Calculated properties

| formula | system | functional | remark | isotropic part of the ¹¹⁵In hyperfine tensor [MHz] | ¹¹⁵In hyperfine coupling tensor principal component (smallest in magnitude) [MHz] | second-strongest principal hyperfine coupling to the indium-115 nucleus [MHz] | ¹¹⁵In A-tensor principal value (largest by absolute value) [MHz] |
|---|---|---|---|---|---|---|---|
| amorphous In-Ga-Zn oxide (In:Ga:Zn = 2:1:1) | In atom (neighbours O at 2.09, 2.12, 2.18 and 2.24 Å; H at 2.09 Å; nearest metal Zn at 3.11 Å; 2.09 Å from the defect) at an O vacancy with one H 2.0 Å away (charge 0; as H on metal; the missing O was bonded to 2 In and 2 Zn; the metals nearest to the vacant site are In at 2.1 Å, In at 2.2 Å, Zn at 2.2 Å, Zn at 2.4 Å and Zn at 3.4 Å) | r2SCAN | not checked against measurements; a learned potential made the glass; it may ionize in a larger cell; this method's Ga and In couplings were 30 to 70% too small in two measured radicals; the isotropic part lacks core polarization; this form is never the stable one in HSE06 | 601 | 571 | 575 | 657 |